Crystal; Symmetry; System; Theory; Volume [A^3/atom]
Zr2CB; P4mm; -; vdW-DF2; 14.6
NbTe3Se8; C2/m; -; r²SCAN+D3(BJ); 26.7
HfCr5Ga2; P-4m2; -; r²SCAN; 13.2
ScAlN2; P-4m2; under 4 GPa; PET-MAD-S 1.6 (machine-learned potential); 12.1